Simulation summary

Formula, Symmetry, Theory, Remark, Heat of formation [eV atom⁻¹]
Sr2HgO3, "R-3m, rhombohedral", SCAN+rVV10, -, -2.28
BeCu2, "I4/mmm, tetragonal", DFT-r2SCAN, -, -0.07
Cs2TeO4, "I4/mmm, tetragonal", DFT-PBEsol, -, -1.38
Ga2CO, "R-3m, rhombohedral", DFT-PBEsol, -, -0.39
La2CuSi, "Fm-3m, cubic", BLYP, -, -0.34
Co3RhAs4, "Pm, monoclinic", DFT-r2SCAN, -, -0.27
YCu6Sb, "P4/mmm, tetragonal", DFT-r2SCAN, -, 0.11
Sr2AuP, "R-3m, rhombohedral", r2SCAN+D3(BJ), doubtful: it includes the strain energy of another functional's geometry, -1.03
MgLaNS, P4/mmm, RPA@r2SCAN, -, -1.42
Li2SnI4, "C2/m, monoclinic", DFT-r2SCAN, -, -1.13
Al2Ga4As3Sb3, P3m1, DFT-PBEsol, -, -0.21
Sc5FePo6, "P-31m, trigonal", rev-vdW-DF2, not the ground state; doubtful: it includes the strain energy of another functional's geometry, -0.64
Au3N, "Pm-3m, cubic", MACE-MPA-0 (machine-learned potential), -, 0.80
BaAg2Te2, "P-3m1, trigonal", WC, -, -0.68
Sn3S2Se4, "P3m1, trigonal", r2SCAN-L, doubtful: it includes the strain energy of another functional's geometry, -0.43
RbPbIrH6, P3m1, DFT-r2SCAN, -, -0.21